{"formula": "WVNb2", "sg": "Fm-3m, cubic", "case": "(110) surface plane, 9.0 Å film", "xc": "r²SCAN", "work function [eV]": 4.64}